## ordered Li2Zn0.5Cd0.5GeS4 (No. 38)
DFT-PBEsol results
remark: doubtful: it relaxed to a cell whose proportions differ from the given one's by over 8%
harmonic mean of the directional hole effective masses: 1.450 m₀
mixing enthalpy with respect to I-42m Li2CdGeS4 and I-42m Li2ZnGeS4: 4.541 meV atom⁻¹

## PoSbBr (No. 156)
r²SCAN+D3(BJ) results
harmonic mean of the directional hole effective masses: 0.202 m₀

## ordered TlOCl0.5Br0.5 (No. 25)
LAK results
harmonic mean of the directional hole effective masses: 1.925 m₀

## Bi2Te3 (R3m), sheet, 3 layers
rVV10 results
harmonic mean of the directional hole effective masses: 0.298 m₀

## Pb6Se2SBr6 (No. 12)
DFT (LDA) results
harmonic mean of the directional hole effective masses: 0.516 m₀

## BaSrNi2O6 (P-6m2)
HISS+SOC results
remark: doubtful
harmonic mean of the directional hole effective masses: 2.196 m₀

## CdRb2F4 (No. 139)
TASK results
harmonic mean of the directional hole effective masses: 1.058 m₀

## ScSCl (No. 59), 2D sheet, layer number N = 1
r²SCAN+D3(BJ) results
harmonic mean of the directional hole effective masses: 0.464 m₀

## Ba2SrCaTe4 (P2/m)
TM results
harmonic mean of the directional hole effective masses: 0.389 m₀

## WAg2Se4 (No. 121)
DFT (LDA) results
harmonic mean of the directional hole effective masses: 0.718 m₀

## HgCaI2 (No. 166)
DFT (LDA) results
harmonic mean of the directional hole effective masses: 2.383 m₀

## ordered PbHf0.5Zr0.5O3 (No. 148)
DFT (r2SCAN) results
harmonic mean of the directional hole effective masses: 0.727 m₀
median photon energy hν for optical transitions: 6.705 eV

## ordered BTe0.25Se0.75S (No. 1)
r²SCAN+D3(BJ) results
harmonic mean of the directional hole effective masses: 0.748 m₀

## ordered Cd0.25Hg0.25Zn0.5Te (No. 8)
DFT (r2SCAN) results
harmonic mean of the directional hole effective masses: 0.203 m₀

## ordered LaAl0.25Ga0.75O3 (No. 2)
hybrid DFT (HSE06) results
remark: doubtful
harmonic mean of the directional hole effective masses: 1.686 m₀

## ordered Rb0.5Li0.5HCl2 (No. 23)
AM05 results
harmonic mean of the directional hole effective masses: 1.933 m₀

## Al2TeSeS3 (No. 8)
HSE06+D3(BJ) results
harmonic mean of the directional hole effective masses: 0.311 m₀

## ordered In0.5Ga0.5Te0.25Se0.5S0.25 (No. 6)
DFT (r2SCAN) results
harmonic mean of the directional hole effective masses: 0.299 m₀

## LaH2I (P-3m1), sheet, 2 layers
r²SCAN+D3(BJ)+SOC results
harmonic mean of the directional hole effective masses: 1.403 m₀

## Al5GaSbAs5 (No. 25)
DFT (r2SCAN) results
remark: doubtful
harmonic mean of the directional hole effective masses: 0.275 m₀

## ordered Mg0.5Cd0.5Te0.25Se0.75 (No. 5)
DFT (r2SCAN) results
harmonic mean of the directional hole effective masses: 0.429 m₀
polycrystalline shear modulus in the Voigt-Reuss-Hill approximation: 15.66 GPa
VRH-averaged elastic modulus E: 42.29 GPa
mixing enthalpy with respect to I-42d MgCdSe2 and I-42d MgCdTe2: 9.475 meV atom⁻¹
ν (Hill average): 0.350
aggregate compressional wave velocity V_P: 3.864 km/s

## Ga2SeS (Imm2), sheet, 1 layer
DFT (r2SCAN) results
remark: doubtful
harmonic mean of the directional hole effective masses: 3.116 m₀

## AlBaLiF6 (No. 149)
SCAN+rVV10 results
remark: doubtful
harmonic mean of the directional hole effective masses: 3.236 m₀

## CdCl2 (No. 166), 2D sheet, 2-layer stack
PBEsol+D3(BJ) results
remark: doubtful
harmonic mean of the directional hole effective masses: 1.091 m₀

## ZrSnBr6 (No. 148)
HISS results
remark: doubtful
harmonic mean of the directional hole effective masses: 1.309 m₀

## In4AlN5 (I-4m2)
SCAN results
harmonic mean of the directional hole effective masses: 0.148 m₀

## AgScFr2Cl6 (No. 225)
DFT (r2SCAN) results
harmonic mean of the directional hole effective masses: 0.973 m₀
polycrystalline shear modulus in the Voigt-Reuss-Hill approximation: 11.47 GPa
VRH-averaged elastic modulus E: 30.55 GPa
elastic modulus C11: 43.38 GPa
elastic modulus C12: 23.82 GPa
elastic modulus C44: 12.75 GPa

## Au2SnF8 (No. 2), 2D sheet, 2-layer stack
HSE06+D3(BJ) results
remark: doubtful
harmonic mean of the directional hole effective masses: 5.344 m₀

## CdPb3S2Se2 (No. 166)
DFT (r2SCAN) results
harmonic mean of the directional hole effective masses: 0.334 m₀

## RbAgI2 (I-4m2)
TM results
harmonic mean of the directional hole effective masses: 0.735 m₀

## SnCa2Te3 (No. 71)
r²SCAN+rVV10+SOC results
harmonic mean of the directional hole effective masses: 0.302 m₀

## ordered SrScAgTe1.5Se1.5 (No. 38)
DFT (r2SCAN) results
harmonic mean of the directional hole effective masses: 0.364 m₀
median photon energy hν for optical transitions: 4.208 eV
mixing enthalpy with respect to Cmcm SrScAgTe3 and Cmcm SrScAgSe3: 16.32 meV atom⁻¹